DFT results

zinc aluminate spinel in Fd-3m, cubic, +3.6% biaxial strain in the (111) plane by PET-MAD-S 1.6 (machine-learned potential) → E_strained − E_unstrained 30.85 meV per atom, average in-plane stress (tensile positive) 13.85 GPa
PbTl2HgBr4 in C2/m, monoclinic, -1.5% biaxial strain in the (100) plane, other dimensions held by SevenNet-l3i5 (machine-learned potential) (remark: doubtful: it relaxed to a cell whose proportions differ from the given one's by over 8%) → E_strained − E_unstrained 0.790 meV per atom, average in-plane stress (tensile positive) -0.236 GPa
LiH3O2 in C2/m, monoclinic, +0.75% biaxial strain in the (001) plane by rev-vdW-DF2 → E_strained − E_unstrained 0.015 meV per atom, average in-plane stress (tensile positive) 0.418 GPa
Cu4BaAs2 in R-3m, rhombohedral, +1.6% biaxial strain in the (0001) plane, other dimensions held by r2SCAN (remark: doubtful) → E_strained − E_unstrained 5.479 meV per atom
In2GaAlO6 in Cm, +1% biaxial strain in the (010) plane by r2SCAN → E_strained − E_unstrained 1.826 meV per atom, average in-plane stress (tensile positive) 2.857 GPa
Mg2BaSi2O7 in C2/c, monoclinic, +4.5% biaxial strain in the (001) plane, other dimensions held by PET-MAD-S 1.6 (machine-learned potential) → E_strained − E_unstrained 16.07 meV per atom, average in-plane stress (tensile positive) 2.805 GPa
InFe4Ti in F-43m, cubic, +1.6% biaxial strain in the (111) plane by PBEsol (remark: doubtful) → E_strained − E_unstrained 6.521 meV per atom, average in-plane stress (tensile positive) 5.076 GPa
ZnHg2Cd2Se3S2 in Cm, monoclinic, -1% biaxial strain in the (100) plane by PBEsol → E_strained − E_unstrained 1.368 meV per atom, average in-plane stress (tensile positive) -0.788 GPa